According to r2SCAN, the (010) surface of Ag2SiTe3 in Cmc2_1 (7.6 Å thin film) has a surface energy of 0.2 J/m². At the PBEsol level, the (110) surface of La3AuZn2 in P4/mmm (5.3 Å thin film) shows a density of states within about 0.2 eV of the Fermi level of 1.541 states/eV per atom.